Computed values

At the DFT-r2SCAN level, PbCd4S5 (R3m) shows an E_f of -0.7 eV/atom.
According to optB88-vdW, Ca3Al3Sn2VO14 (P321) (remark: doubtful: it includes the strain energy of another functional's geometry) has an E_f of -2.8 eV/atom.
At the DFT-r2SCAN level, NiCuSn2 (P21/m) shows an E_f of 0.0 eV/atom.
According to DFT-PBEsol, LiMnPO (Pmma) has an E_f of -1.2 eV/atom.
According to DFT-PBEsol, NbW2O6 (P42/mnm) has an E_f of -2.2 eV/atom.
At the DFT-HSE06 level, Pb2FeTaO6 (P4/mmm) (remark: not the ground state; doubtful: it includes the strain energy of another functional's geometry) shows an E_f of -1.9 eV/atom.
At the PET-OMat-S (machine-learned potential) level, Cr6InSi (Pm-3) shows an E_f of 0.1 eV/atom.
According to DFT-r2SCAN, Li2TlGaSe2Te2 (P1) (remark: doubtful: it includes the strain energy of another functional's geometry) has an E_f of -0.7 eV/atom.
At the DFT-PBEsol level, Ag5Cu3 (P4/mmm) shows an E_f of 0.0 eV/atom.
According to PBEsol+SOC, HfTiSiGe (P21/m) (remark: doubtful: it includes the strain energy of another functional's geometry) has an E_f of -0.8 eV/atom.
According to DFT (LDA), ScSbSe3 (P21/m) (remark: doubtful: it includes the strain energy of another functional's geometry) has an E_f of -1.0 eV/atom.
According to rMS-RPBEl, RbAgSiBr6 (P312) has an E_f of -0.8 eV/atom.
At the DFT-HSE06 level, Sr2PdAg (P4/mmm) shows an E_f of -0.4 eV/atom.
According to AM05, Ca2HfMoO6 (Fm-3m) (remark: doubtful: it includes the strain energy of another functional's geometry) has an E_f of -2.7 eV/atom.
At the DFT-PBEsol level, MgMnRu2 (R-3m) shows an E_f of 0.2 eV/atom.
Experiment gives Pd2Si (P-62m) a formation enthalpy of -240 kJ/mol (298 K). According to RPA@r²SCAN, Pd2Si (Fm-3m) (remark: doubtful: it includes the strain energy of another functional's geometry) has an E_f of -0.5 eV/atom.
According to DFT-HSE06, Ni2AuZn (I4/mmm) (remark: doubtful: it includes the strain energy of another functional's geometry) has an E_f of 0.0 eV/atom.
According to SOGGA, Sc2PdCu2 (I4/mmm) (remark: doubtful: it includes the strain energy of another functional's geometry) has an E_f of -0.5 eV/atom.
At the DFT-HSE06 level, BaSrY2O5 (P-1) (P-1 order with 0% unlike pairs) shows an E_f of -3.3 eV/atom.
At the DFT (LDA) level, CrFe5Al2 (I4/mmm) shows an E_f of -0.2 eV/atom.
At the DFT-PBEsol level, Hf2ZrW3N6 (P-62m) shows an E_f of -1.1 eV/atom.
Measurements on NaHg (Cmcm) find a formation enthalpy of -42.6 kJ/mol (298 K). According to DFT-r2SCAN, NaHg (Pm-3m) has an E_f of -0.3 eV/atom.
At the DFT-HSE06 level, InTiTe2 (P4/mmm) (remark: doubtful: it includes the strain energy of another functional's geometry) shows an E_f of -0.5 eV/atom.
As measured, ZnSiO3 (phase not stated) has a formation enthalpy of -1260 kJ/mol (298 K). According to RPA@r²SCAN, ZnSiO3 (Cmcm) has an E_f of -2.3 eV/atom.
According to SOGGA11, V2Fe (P-3m1) has an E_f of -0.1 eV/atom.
According to DFT (LDA), ordered In0.5Sc0.5N (P-3m1) (remark: doubtful: it includes the strain energy of another functional's geometry) has an E_f of -1.1 eV/atom.
At the PET-OMat-S (machine-learned potential) level, Ti2Au2AlGa (P-4m2) shows an E_f of -0.4 eV/atom.
According to RPA@r²SCAN, Sr4N2HBr (R-3m) has an E_f of -1.1 eV/atom.
According to DFT-r2SCAN, Co6Ni2SiGe3 (P3m1) (remark: doubtful: it includes the strain energy of another functional's geometry) has an E_f of -0.1 eV/atom.
According to MACE-MPA-0+D3(BJ) (machine-learned potential), AsSeCl (P21/m) has an E_f of -0.5 eV/atom.
According to DFT-HSE06, ordered Ta0.6Nb0.4C (Immm) (remark: doubtful: it includes the strain energy of another functional's geometry) has an E_f of -0.7 eV/atom.
At the BEEF-vdW level, TaNi4 (R-3m) shows an E_f of 0.1 eV/atom.